Computed values

Compound & Symmetry & Case & Functional & Remark & Substitutional energy [eV] \\
\hline
fergusonite lanthanum niobate & - & Lu_Nb defect, 1 in every 4 substituted & PET-OMat-S (machine-learned potential) & doubtful & 2.82 \\
Ag & Fm-3m & Re substituting for Ag, 1 in 27 & r²SCAN & doubtful & 3.42 \\